| compound | system | theory | remark | result |
|---|---|---|---|---|
| reaction Ru(Me-amd)2(CO)2* + O* → Ru(CH3NC(CH3)NCH2)(Me-amd)(CO)2* + OH* on Ru(0001) | Me-amd: N,N'-dimethylacetamidinate | rev-vdW-DF2 | the barrier may be far too high, as the path may not begin at the reactant's lowest pose | ZPE correction to Ea,fwd -0.14 eV |
| O vacancy near the interface of SiO2 on the (0001) and (000-1) faces of 4H-SiC | 5.2 Å into the amorphous SiO2 from interface 1, the Si face, (0001), of 4H-SiC against SiO2, total charge 0, reaction: Si-Si + a free H atom → Si• + H-Si, or a bridge of H | r2SCAN meta-GGA | one path at one site in one model; the start is hardly a minimum; more than one step, with one saddle converged; only H's modes are counted; not checked against measurements | forward-barrier shift from zero-point motion with hydrogen -0.001 eV; ZPE correction to the forward barrier (D) 0.000 eV; change in reverse barrier height due to zero-point energy, H case -0.203 eV; ZPE correction to the reverse activation energy (D) -0.143 eV; reaction-energy shift from zero-point motion for ¹H 0.202 eV; reaction ZPE change, products minus reactants, with D 0.143 eV |
| regular Si-O bond near the SiO2/Si(001) interface | 0.5 Å into the Si from interface 1, total charge 0, reaction: Si-O + H2O → Si-OH + H-O | r2SCAN meta-GGA | one path at one site in one model; only H's modes are counted, with one too many at the saddle; not checked against measurements | forward-barrier shift from zero-point motion with hydrogen -0.073 eV; ZPE correction to the forward barrier (D) -0.052 eV; change in reverse barrier height due to zero-point energy, H case -0.068 eV; ZPE correction to the reverse activation energy (D) -0.048 eV; reaction-energy shift from zero-point motion for ¹H -0.005 eV; reaction ZPE change, products minus reactants, with D -0.004 eV |
| O vacancy near the interface of SiO2 on Si-strained Si0.5Ge0.5(001) | 5.7 Å into the amorphous SiO2 from interface 1, total charge 0, reaction: Si-Si + HF → Si-F + H-Si | r2SCAN meta-GGA | one path at one site in one model; the reactants have a lower arrangement; only H's modes are counted; not checked against measurements | forward-barrier shift from zero-point motion with hydrogen -0.155 eV; ZPE correction to the forward barrier (D) -0.109 eV; change in reverse barrier height due to zero-point energy, H case -0.110 eV; ZPE correction to the reverse activation energy (D) -0.078 eV; reaction-energy shift from zero-point motion for ¹H -0.045 eV; reaction ZPE change, products minus reactants, with D -0.032 eV |